Calculated properties

pyrite-type GeN2 (Pa-3), at 5 GPa by TASK -> theoretical E_gap 3.57 eV
MgZnS2 (P3m1), at 8 GPa by DFT (PBEsol) -> theoretical E_gap 2.78 eV
B19 MoPt by DFT (PBEsol) -> theoretical E_gap 0.00 eV
tetragonal Bi2 K1 Mg2 Na1 (No. 99) by DFT-LDA -> theoretical E_gap 0.22 eV
CsCl-type YZn, external pressure of 1 GPa by DFT (PBEsol) -> theoretical E_gap 0.00 eV [experimental value: YZn (Pm-3m) at ambient pressure: band gap 0 eV (a metal, no gap)]
tetragonal Al1 B2 N3 (No. 119), +1.5% isotropic strain within the (110) plane by LAK -> theoretical E_gap 4.06 eV
CoNi3Cu2 (P3m1) by HSE06 hybrid DFT -> theoretical E_gap 0.00 eV
Cs2AlCl5 (I4mm) by DD-r2SCANH -> theoretical E_gap 7.87 eV